DFT results

When monoclinic In3Al2GaZn3O12 (No. 8) is calculated with DFT-PBEsol (remark: doubtful: it includes the strain energy of another functional's geometry), the energy of mixing ΔE_mix (reference states: InGaZnO4 and InAlZnO4, both in space group R3m) is -2.295 meV per atom.